First-principles data

BaNi2P2 (I4/mmm) (+2.4% biaxial strain in the (001) plane) was studied in PBEsol, where its electronic density of states near the Fermi level (within about 0.2 eV) equals 0.710 states/eV per atom, its strain-induced change in total energy equals 5.983 meV per atom and its average of the two in-plane principal stresses (tension taken as positive) equals 2.556 GPa.